DFT results

## a-SiO2 (4.1 Si-CH3/nm²), O atom (in C5H8O2; bonded to C, and to Si of the surface) of reacted acetylacetone (enol) (turned into C6H11O2 (with CH3 from the slab, on Si)), coverage 0.69 per nm²
r2SCAN ΔSCF on r2SCAN+rVV10 geometries results
remark: its lab check passed, but had no case like this; one small patch, and a learned potential made the glass; other products may be lower
O 1s core-electron binding energy (CEBE) from the adsorbate-free substrate's vacuum level on a scale anchored to one measured line: 537.55 eV
oxygen 1s core-electron binding energy shift (ΔCEBE) from the same level in the substrate: 0.21 eV
O 1s XPS shift due to initial-state effects, measured from the substrate's own peak: 0.19 eV
final-state contribution to the O 1s core-level shift relative to the substrate peak: 0.02 eV